First-principles data

We ran HSE03 on a 2D slab of Bi1 Sb1 Sn1 Te4 (space group R3m) (number of layers: 1) (remark: doubtful) and found that its ionization energy is 5.10 eV.